First-principles data

formula & space group & case & method & remark & result \\
\hline
W2CSi & Imm2 & - & PBEsol & - & D(E) averaged from about 0.2 eV below to about 0.2 eV above EF 0.286 states/eV per atom; average Fermi velocity 4.554 10⁵ m/s; GH 132.1 GPa; polycrystalline Young's modulus (Hill) 335.6 GPa; Drude ħω_p (rms average over x, y and z) 3.771 eV; product of resistivity and electron mean free path, averaged over directions 18.77 10⁻¹⁶ Ω m² \\
cubic Li2RhSb & F-43m, No. 216 & - & SCAN & - & atomic volume 15 A^3/atom \\
rhombohedral In5P2AsN2 & R3m, No. 160 & - & r2SCAN+SOC & - & atomic volume 22 A^3/atom \\
tetragonal Cs2GeCl5Br & I4mm, No. 107 & +1.6% strain applied along the [110] axis & HSE06 & without LO-TO splitting & ω_max(Γ) 306 cm^-1 \\
Li2GeSe2Te & Imm2 & - & r2SCAN & - & atomic volume 26 A^3/atom \\
trigonal Sn3S2Se4 & P3m1, No. 156 & +1% strain applied along the [0001] axis & r2SCAN-L & - & calculated minimum direct band gap 1.211 eV \\
monoclinic MgCd5S6 & Cm, No. 8 & -3.6% isotropic strain within the (010) plane & DD-RSH-CAM & - & calculated minimum direct band gap 2.958 eV \\
CsSnGaCl6 & P312 & - & MACE-MPA-0+D3(BJ) (machine-learned potential) & without LO-TO splitting & ω_max(Γ) 276 cm^-1 \\